Calculated properties

Mg2Sc3Ag (space group #123); vdW-DF3-opt1; N(E) within ~0.4 eV of E_F 1.105 states/eV per atom
SrNiSi2 (space group #11); HSE06; N(E) within ~0.4 eV of E_F 0.349 states/eV per atom
TiPdTe4 (space group #164), neutral titanium antisite on the palladium site (Ti(Pd)), 24-atom simulation cell; HISS; N(E) within ~0.4 eV of E_F 0.351 states/eV per atom
A15 Mo3Ir; PBEsol; N(E) within ~0.4 eV of E_F 1.073 states/eV per atom
YMn2PN (space group #63), substitutional lutetium impurity at the yttrium site (Lu(Y)), 1-in-6 replacement; HSE06; N(E) within ~0.4 eV of E_F 0.330 states/eV per atom; spin polarization near the Fermi level 5.93 %; total magnetization of the cell 32.56 μ_B; highest spin moment of any atom 2.523 μ_B
Hf2V2C3 (space group #12), substitutional zirconium impurity at the hafnium site (Zr(Hf)), 1-in-10 replacement; vdW-DF3-opt2; N(E) within ~0.4 eV of E_F 0.424 states/eV per atom
W2TiMoS8 (space group #156), neutral interstitial hydrogen (H(i)), 48-atom simulation cell; rVV10; N(E) within ~0.4 eV of E_F 0.158 states/eV per atom
tetragonal yttrium dicarbide, substitutional sulfur impurity at the carbon site (S(C)), dopant: S, 10%; PBEsol+SOC; N(E) within ~0.4 eV of E_F 0.233 states/eV per atom
Ni3GaTe2, 2D sheet; MS0; N(E) within ~0.4 eV of E_F 0.547 states/eV per atom
Ti2Rh (space group I4/mmm); SOGGA; N(E) within ~0.4 eV of E_F 0.618 states/eV per atom
Ba6PdN (space group #148), substitutional sulfur impurity at the nitrogen site (S(N)), 1-in-4 replacement; PBEsol; N(E) within ~0.4 eV of E_F 1.063 states/eV per atom
TaW2MoAs6 (space group #8), neutral tungsten antisite on the arsenic site (W(As)) (next to 1 Mo and 3 W), 30-atom simulation cell; PBEsol; N(E) within ~0.4 eV of E_F 0.452 states/eV per atom
MgScCuZn (space group #216); SOGGA; N(E) within ~0.4 eV of E_F 0.510 states/eV per atom
Heusler HfNi2Al (space group Fm-3m), neutral Al-on-Ni antisite, 32-atom cell; LDA; N(E) within ~0.4 eV of E_F 0.616 states/eV per atom
TaZn3 (space group #123), substitutional copper impurity at the zinc site (Cu(Zn)) (next to 4 Ta and 8 Zn), 1-in-24 replacement; r2SCAN+SOC; N(E) within ~0.4 eV of E_F 0.235 states/eV per atom
Mg2Pd4In3 (space group #164), substitutional gold impurity at the palladium site (Au(Pd)) (14-fold site), 1-in-16 replacement; SCAN+rVV10; N(E) within ~0.4 eV of E_F 0.325 states/eV per atom